Simulation summary

monoclinic Tl2In3Re5O20 (space group No. 12) / r²SCAN / crystal density: 6.25 g/cc / decomposition energy (negative if stable): 133 meV atom⁻¹ / atomisation energy per atom: 5.12 eV/atom
CsHf3Ru3Ir8Sb2 (space group P4/mmm) / r²SCAN / modulus of rigidity: 63 GPa / Young's modulus (Y): 157 GPa